DFT results

Hg₂SSe (I4̄2d, no. 122) by GGA-PBEsol => shear modulus (Hill average) 15.02 GPa, Young's modulus (Hill average) 41.35 GPa, elastic constant C11 66.34 GPa, elastic constant C12 50.37 GPa, elastic constant C13 50.48 GPa, elastic constant C33 66.10 GPa